Calculated properties

Compound; Space group; Functional; Lattice constant a [Å]; Lattice constant b [Å]; Lattice constant c [Å]; Density [g/cm³]; Mean distance to the nearest neighbour [Å]; Β of the conventional cell [°]; experimental value
SiS2; C2/m, monoclinic; r2SCAN+D3(BJ); 16.03; 3.285; 5.839; 3.001; 2.242; 95.44; SiS2 (orthorhombic, Ibam): density = 2.02 g/cm³